- triclinic C16H16N2O10Zn in P1: r²SCAN+rVV10 Vzz(Zn) -1.72 ×10²¹ V/m², η of the EFG at Zn 0.35, Zn NQCC (absolute value) 5.07 MHz, highest Zn NQR frequency 1.49 MHz
- tetragonal Ag2 Ge2 Sm1 in I4/mmm: r²SCAN Re εr at 633 nm wavelength -0.96, imaginary part of the dielectric function at 633 nm 14
- monoclinic Br2 Cl6 Pu1 Tl3 in C2/m: HSE06 calculated Eg 0.1 eV
- trigonal Ba1 Pt1 Sr1 in P3m1: r²SCAN+rVV10 plasma energy 2.40 eV, Fermi-surface rms average of vF 4.93 ×10⁵ m/s, ρ·λ 43.5 ×10⁻¹⁶ Ω m², plasma frequency along the direction where it is lowest 2.37 eV, maximum plasma energy ħω_p 2.46 eV, product of bulk resistivity and mean free path (ρ0λ) along the optimal axis 41.8 ×10⁻¹⁶ Ω m²
- tetragonal Au4 Ca5 Ge1 in P4/mmm: r²SCAN ΔEf -0.8 eV atom⁻¹
- monoclinic Fe1 Ni6 V2 in C2/m: r²SCAN V-3d N(EF) per eV per V atom 0.93, Fe-3d N(EF) per eV per Fe atom 0.62, Ni-3d N(EF) per eV per Ni atom 0.67
- 1T-niobium(IV) selenide: r²SCAN+rVV10 wavelength of the dip in reflectivity 470 nm, minimum reflectance of the dip 23 %
- triclinic C14H10N4O6Zn in P-1: HSE06 calculated Eg 4.0 eV
- rhombohedral Pa1 Pu3 Rb3 S8 in R-3m: r²SCAN+rVV10 size of the spin moment per protactinium atom with spin-orbit interaction included 0.75 μB, size of the spin moment per plutonium atom with spin-orbit interaction included 4.58 μB, total spin moment (SOC included) 15.49 μB per formula unit
- VPdAu in C2/c: r²SCAN average volume per atom 15 Å³/atom
- monoclinic C2H12GaN2O11P3 in Cc: r²SCAN+rVV10 Vzz(Ga) -1.11 ×10²¹ V/m², η of the EFG at Ga 0.99, Ga NQCC (absolute value) 4.57 MHz, highest Ga NQR frequency 2.64 MHz
- monoclinic Ga1 Te4 V2 in C2/m: r²SCAN+rVV10 elastic stiffness C11 77.3 GPa, elastic stiffness C12 22.8 GPa, elastic stiffness C13 25.1 GPa, elastic stiffness C22 93.6 GPa, elastic stiffness C23 34.0 GPa, elastic stiffness C33 82.7 GPa